Calculated properties

Mn3Se4 in Fd-3m was studied in DFT (PBEsol), where its elastic constant C44 equals 23.91 GPa, its largest spin moment on one atom equals 3.579 μB and its Poisson's ratio (Hill average) equals 0.354.

Pt3Pd5 in I-4m2 was studied in EAM (force field), where its elastic constant C44 equals 84.85 GPa, its Poisson's ratio (Hill average) equals 0.386, its longitudinal speed of sound in a polycrystal equals 4.617 km/s, its transverse speed of sound in a polycrystal equals 1.990 km/s and its elastic Debye temperature equals 273.3 K.